When bond scission in CNH₂* to give NH₂* and a carbon adatom on the Ru/Si-terminated (110) facet of RuSi in its CsCl-type phase is calculated with harmonic transition-state theory on optB88-vdW//rev-vdW-DF2 (remark: the same calculation in rev-vdW-DF2 missed its lab check on barriers; the surface itself rearranges), the log10 of the rate constant of the forward reaction in s⁻¹ at 200 °C is 1.5, the log10 of the rate constant of the forward reaction in s⁻¹ at 300 °C is 3.6 and the log10 of the rate constant of the forward reaction in s⁻¹ at 400 °C is 5.1.
When the reaction Cl(g) → Cl(surface) on Cl-covered AlN(101̄0) at a coverage of 6.5 Cl atoms/nm², starting from the clean surface (0.93 nm² surface cell) is calculated with HSE06//r²SCAN+rVV10 (remark: not checked against measurements; a rebuilt layer, which a real surface needn't reach), the mean differential reaction energy over the range from zero to this coverage is -3.41 eV.
When an In atom (with a share of the trapped electrons; neighbours O at 2.16, 2.20, 2.25 and 2.27 Å; nearest metal In at 2.78 Å; 1.99 Å from the defect) at an O vacancy holding one H (charge -1; as H on metal; the missing O was bonded to 3 In; nearest metals In at 1.8 Å, In at 2.0 Å, In at 2.5 Å, Zn at 2.6 Å and In at 3.6 Å) in a-InGaZnO (In:Ga:Zn = 3:1:1) is calculated with LAK ΔSCF on r²SCAN geometries (remark: not checked against measurements; a learned potential made the glass; metals trap two of the electrons, and in HSE06 such forms are almost never as stable as charge +1; without the cell's charged background, about 0.2 eV higher per unit of positive charge), the In 3d chemical shift in binding energy, referenced to the average of all In sites in the defect-free film is -0.33 eV.
We ran scalar-relativistic MP2 on an isolated pair of neutral W and Hg atoms (lowest electronic state found, relative to the separate atoms) (remark: not checked against measurements) and found that its V(r = 0.9 Å) is 532.2 eV, its V(r = 1 Å) is 327.0 eV and its V(r = 1.1 Å) is 205.8 eV.
When an isolated pair of neutral Na and Al atoms (lowest electronic state found, the interaction energy over the bare nuclei's repulsion) is calculated with scalar-relativistic r²SCAN (remark: not checked against measurements), the screening function at an interatomic distance of 0.1 Å is 0.519, the screening function at an interatomic distance of 0.125 Å is 0.456, the screening function at an interatomic distance of 0.15 Å is 0.405, the screening function at an interatomic distance of 0.2 Å is 0.323, the screening function at an interatomic distance of 0.25 Å is 0.256 and the screening function at an interatomic distance of 0.3 Å is 0.204.
When the decomposition of CH₂NH* into CHNH* and H* over Ni/Si-terminated NiSi(010) (lattice constants ordered b < a < c) is calculated with rev-vdW-DF2 (remark: not checked against measurements), the reaction energy E_rxn, non-interacting separate adsorbates is 0.32 eV.
We ran LDA on polar orthorhombic (Pca21) HfO2 with Sc on 6.25% of the cation sites and compensating vacancies on 1.56% of the O sites ((111) film at -3% biaxial strain, one quasi-random Hf30Sc2O63 cell) (remark: not checked against measurements) and found that its tr(ε^S)/3 (static, relative) is 20.1, its out-of-plane static dielectric constant at fixed strain is 21.3, its mean high-frequency relative permittivity is 5.15, its low-frequency dielectric constant along [100], the long axis, at constant strain is 17.7, its strain-clamped static dielectric constant ε_bb is 21.1 and its static dielectric constant parallel to the polarization axis c at constant strain is 21.4.
When an O atom (bonded to 1 In, 1 Ga and 2 Zn; 3.54 Å from the defect) at interstitial H (charge -1; as H on metal; nearest metals Zn at 1.8 Å, In at 1.9 Å, Zn at 2.4 Å, In at 3.3 Å and Zn at 3.4 Å) in a-InGaZnO (In:Ga:Zn = 2:1:2) is calculated with r2SCAN (remark: such values missed their lab check; a learned potential made the glass; usually not the lowest form at this charge), the C_Q(¹⁷O) is -2.07 MHz and the asymmetry parameter η of the electric field gradient tensor is 0.88.
We ran rev-vdW-DF2//r²SCAN+rVV10 on the reaction Zn* + 2 F* + 2 HCl(g) → Zn vacancy + ZnCl2(g) + 2 HF(g) at a top Zn atom (originally bonded to 4 F and 1 O) on fluorinated wurtzite ZnO(101̄0) with 11.9 F/nm² (1.34 nm² surface cell) (remark: r2SCAN+rVV10 missed its lab check on which materials etch; the surface is metastable, as it has a lower form) and found that its overall reaction energy per removed atom is 1.00 eV.
We ran r²SCAN with semicore states on an In atom (bonded to 5 O at 2.08 to 2.31 Å) in In-Ga-O in the amorphous phase (In:Ga at. ratio 3:1) (no defects, quench #3) (remark: such values missed their lab check, which had only other elements; a learned potential made the glass) and found that its nuclear quadrupole interaction constant C_Q(¹¹⁵In) is -327 MHz.
When adsorbed CH₂CHCH₂ on Co(0001) is calculated with rev-vdW-DF2, the sum of net atomic Bader charges over the adsorbate is -0.52 e, the ΔΦ_ads at an area of 0.85 nm² per adsorbate is -0.85 eV and the highest-frequency harmonic mode of the adsorbate is 3055 1/cm.
When SiH3OH adsorbed on Mo(321) is calculated with rev-vdW-DF2 (remark: some starts fell apart, so it may be short-lived), the change in zero-point vibrational energy (ZPVE) upon adsorption is 0 eV, the sum of net atomic Bader charges over the adsorbate is -0.67 e, the ΔΦ_ads at an area of 1.11 nm² per adsorbate is -0.10 eV and the highest-frequency harmonic mode of the adsorbate is 3607 1/cm.